First-principles data

- low-density amorphous InGaZnO4 (5.53 g/cm³), Ga atom (bonded to 4 O; 2.42 Å from the defect) at an O vacancy holding two H (charge +2; as one H on metal and a hydroxyl; the missing O was bonded to 2 In and 1 Zn; nearest metals In at 2.1 Å, In at 2.1 Å, Zn at 2.6 Å, Zn at 3.6 Å and Zn at 3.6 Å): r2SCAN meta-GGA (remark: not checked against measurements; a learned potential made the glass; without the cell's charged background, about 0.2 eV higher per unit of positive charge; with the core hole its sign may differ) initial-state Ga 1s binding-energy shift (relative to its element's mean in the defect-free film) 0.54 eV, initial-state Ga 1s binding-energy shift (relative to the same atom without the defect) 0.72 eV